First-principles data

The initial uptake of tetrakis(dimethylamido)hafnium after the inhibitor acetic acid (100 Pa; a layer with a one-molecule gap in each cell wherever it stays) on bare Cu(111) versus amorphous SiO2 with 4.1 OH per nm² (precursor at 10 Pa) was studied in transition-state theory on optB88-vdW//r2SCAN+rVV10 (no better than guessing on published processes) (remark: r2SCAN+rVV10 missed its lab check on sticking probabilities; first steps on ideal surfaces, not a film's selectivity; one patch of a glass that a learned potential made; the limits are for a further step that takes 1 s or no time; the slab has a lower form; this approach missed its lab check on selectivity; uptake on Cu(111) is rough; uptake on SiO2 is rough), where its lower estimate of log10 of the relative uptake rate, Cu(111) vs. SiO₂, at T = 150 °C equals -12.4 and its upper limit of log10 of the uptake rate on Cu(111) over that on SiO₂ at 150 °C equals -4.4.